Simulation summary

At the PBEsol level, the band of the antisymmetric Ti-O stretch of O bonded to Si and three Ti (2 modes per cell) at the reacting site after the step O-H* + SiMe3(NMe2) → O-SiMe3* + HNMe2 on O-terminated TiN(111) (a full O layer at the next N sites) with H on 1/3 of the O atoms (0.9 nm² cell) (remark: not checked against measurements; an idealized termination; the product may have lower forms; less sure, as it couples to atoms that were held) shows an infrared band strength per cell for out-of-plane polarisation of 0.0 km/mol.

According to BEEF-vdW on rev-vdW-DF2 geometries, an ordered monolayer of the sulfonic acid C12H26O3S (R-SO3H → RSO3* + H*, R = dodecyl, H* on a surface anion) on bare AlN(10-10) surface (remark: not checked against measurements; a small difference, which magnifies errors) has a differential reaction energy per molecule from 2.59 to 3.24 molecules/nm² (negative = favorable) of -5.8 eV and a differential reaction energy per molecule from 3.24 to 4.32 molecules/nm² (negative = favorable) of -2.8 eV.

At the r2SCAN level, an O atom (bonded to 3 Ga; 3.36 Å from the defect) at interstitial H (charge -1; as a hydroxyl; nearest metals Ga at 2.4 Å, Ga at 2.6 Å, Zn at 2.7 Å, Ga at 3.0 Å and Ga at 3.2 Å) in non-crystalline Ga-Zn oxide of metal composition Ga:Zn = 5:1 (remark: such values missed their lab check; a learned potential made the glass; metals trap two of the electrons; includes a lasting rearrangement of the glass) shows a ¹⁷O quadrupolar coupling constant C_Q of 5.07 MHz and an asymmetry parameter η of the electric field gradient tensor of 0.56.

According to HSE06 at r²SCAN's lattice, a Ga-on-As antisite defect neighboring a Li interstitial in zinc blende gallium arsenide (F-43m) (charge -1, C3v symmetry, local vibrational mode: the 3rd highest of 3, mostly of atoms other than the defect's Li) (remark: may lie within the host's longitudinal optical band) has a vibrational wavenumber in the harmonic approximation using a cell with 64 sites and a single k point of 304 cm⁻¹.

At the PBEsol ΔSCF on r²SCAN+rVV10 geometries level, a surface Ir atom (bonded to 9 Ir, and to Br of the adsorbate; 1.2 Å below the adsorbate-free surface's top heavy atom; one of 4 alike) beside reacted SiBr4 (split into Br2Si (on Ir and O) and 2 × Br (on Ir)) on Ir(111)-(2×2) with 0.25 ML of O in fcc sites (coverage 0.98 per nm²) (remark: its lab check passed, but had no case like this; other products may be lower) shows an E_B(Ir 4f7/2) (E_F = 0, calibrated to one experimental line) of 60.35 eV and an iridium 4f7/2 core-electron binding energy shift (ΔCEBE) from the same level in the substrate of -0.46 eV.

At the CCSD(T)//ωB97X-D3(BJ) level, gaseous Ni(CO)2(NCMe) (name: (acetonitrile)dicarbonylnickel) (remark: not checked against measurements; spin-contaminated) shows a VDE (anion) of 0.46 eV.

At the r²SCAN+rVV10 on rescaled PBEsol geometries level, the open step along [11-2] on the (111) surface of NiSi2 (fluorite structure, unreconstructed, terrace ending in a whole Si-Ni-Si layer, one layer high, from the vicinal (597) surface with terraces 13.3 Å wide, second lowest-energy edge termination in PBEsol at midway chemical potentials, whose least coordinated atom is Si with 5 neighbours, with 1 more Si atom per period than the crystal and its terraces would have) (remark: such dipoles came out smaller than the few measured ones) shows a step-induced dipole moment μ per edge repeat (μ > 0 lowers the work function) of -0.269 D.

At the rev-vdW-DF2//r²SCAN+rVV10 level, the reaction O-H* + O-PO(OMe)2* → (O)2PO(OMe)* + MeOH (later ligand exchange; following O-H* + PO(OMe)3 → O-PO(OMe)2* + MeOH; the grafted P is bonded to one O of the surface) on amorphous SiO2 with a surface OH density of 4.1 nm⁻² (1.45 nm² cell) (remark: r2SCAN+rVV10 missed its lab check on barriers; one patch of a glass that a learned potential made) shows an activation energy of 2.12 eV and a reverse barrier from the adsorbed products of 1.60 eV.

At the ωB97M-V//ωB97X-D3(BJ) level, the gas-phase ligand exchange Ti(CH3)Cl3 + Al(N(CH3)2)3 → Ti(N(CH3)2)Cl3 + Al(N(CH3)2)2(CH3) shows a κ_Eck at 100 °C for the highest-lying TS of 1, a κ_Eck at 200 °C for the highest-lying TS of 1, a κ_Eck at 300 °C for the highest-lying TS of 1 and a κ_Eck at 400 °C for the highest-lying TS of 1.

According to RPBE, an isolated Ni atom adsorbed at the B-type ledge of Cu(111) (triangular microfacet geometry) (remark: the same calculation in r2SCAN+rVV10 missed its lab check on barriers) has a diffusion barrier for hops on the terrace above the step of 0.043 eV, an energy barrier for hops parallel to the step, at its lower edge of 0.331 eV, a step-down diffusion barrier via the hopping mechanism, relative to the upper-edge site of 0.582 eV, an ESB for a descending hop (descent transition state relative to terrace transition state) of 0.519 eV, a step-descent barrier by exchange, from the upper step edge of 0.099 eV and an Ehrlich–Schwoebel barrier for exchange (step-descent saddle energy minus terrace saddle energy) of 0.037 eV.

According to HSE06, Pt on Al's site in GaAl3P4 (P-43m) (an ordered alloy) has a lowest stable defect charge state of -2 e.

At the r2SCAN level, an O atom (bonded to 3 In and 2 Zn; to 3 In without the defect; 3.49 Å from the defect) at an O vacancy with one H 4.1 Å away (charge -1; as H on metal; the missing O was bonded to 2 In and 2 Zn; the metals nearest to the vacant site are Zn at 1.6 Å, In at 1.8 Å, In at 2.5 Å, In at 3.1 Å and Zn at 3.3 Å) in amorphous In-Zn oxide (In:Zn = 1:1) (remark: such values missed their lab check; a learned potential made the glass; metals trap two of the electrons, and in HSE06 such forms are almost never as stable as charge +1) shows a ¹⁷O quadrupolar coupling constant C_Q of -0.51 MHz and an asymmetry parameter η of the electric field gradient tensor of 0.66.

According to r²SCAN+rVV10, V_O+H near the a-Al2O3/SnO(001) interface (2.7 Å into the SnO from interface 1) (remark: one site in one model; shallow levels aren't counted; the passivant doesn't stay bonded at the defect; includes a wider rearrangement of the stack; its depth differs with its charge) has a q (E_VBM ≤ E_F ≤ E_CBM, SnO) of 3 e.

According to HSE06 on r²SCAN geometries, a Zn atom (bonded to 4 O; 2.44 Å from the defect) at an O vacancy holding two H (charge +2; as one H on metal and a hydroxyl; the missing O was bonded to 1 Ga and 3 Zn; nearest metals Ga at 1.7 Å, Zn at 2.1 Å, Zn at 2.3 Å, Zn at 2.9 Å and Ga at 3.4 Å) in non-crystalline Ga-Zn oxide of metal composition Ga:Zn = 1:2 (remark: such values missed their lab check; a learned potential made the glass; the sign means little, as η is near 1) has a C_Q (e²qQ/h) of ⁶⁷Zn of -20.9 MHz.

According to ωB97M-V/C-PCM//B3LYP-D4, the cleavage of the W–O bond by HF in water for the WO2(OH)-OWO2OH cluster model of WO3 (2 further explicit waters, etchant at 1 mol/L, a path on which the metal first binds the new group) (remark: this method missed its lab check; a lower path may exist; rough, as its top isn't a saddle; the metal has fewer neighbors than in many solids, so may react far more easily than its film; the metal may hold too few waters; ωB97M-V's barriers on metals are below measured ones; forms with a further bridge, which can be much lower, were left out) has a free energy of activation ΔG_act (25 °C, max. rise from reactants or any prior minimum) of 50.1 kJ mol⁻¹ and a lg(k/s⁻¹) per bond from Eyring theory at 25 °C and c(etchant) = 1 mol/L of 4.0.

At the HSE06 on r²SCAN geometries level, an extra Ni atom in amorphous GeO2 (charge +3, Fermi level at mid-gap, mean over cells' lowest sites) (remark: not checked against measurements; a learned potential made the glass; charge or spin leaves the guest in some cells; this method may prefer other sites) shows a solution energy relative to a free Ni atom of -1.09 eV.